{"compound": "freestanding (010)-oriented monoclinic ZrO2 (P21/c) thin film with a thickness of 6 cation layers", "system": "without adsorbed species", "method": "one-shot HSE06 on r²SCAN+rVV10 orbitals and geometries", "remark": "not checked against measurements; the k-mesh can miss a band edge", "electron affinity from the bulk CBM, averaged over both surfaces [eV]": 3.50}
{"compound": "a free-standing (110) film of 8 cation layers cut from monoclinic (P21/c) HfO2", "system": "1×2 cell, bare", "method": "one-shot HSE06 on r²SCAN+rVV10 orbitals and geometries", "remark": "not checked against measurements; the k-mesh can miss a band edge", "electron affinity from the bulk CBM, averaged over both surfaces [eV]": 1.17}
{"compound": "freestanding (011)-oriented Hf0.5Zr0.5O2 thin film 8 cation layers thick, cut from the ferroelectric orthorhombic Pca2_1 phase", "system": "P ∥ c, alternating Hf/Zr planes, 4 H2O(ads)/37 Å² on each face", "method": "r²SCAN+rVV10", "remark": "not checked against measurements; some molecules are loosely bound and turn easily; sensitive to the arrangement of H; the k-mesh can miss a band edge", "electron affinity χ of the positively poled surface, referenced to the bulk conduction band minimum [eV]": 0.34, "Eea relative to the bulk conduction-band edge (negatively polarised face) [eV]": 2.22}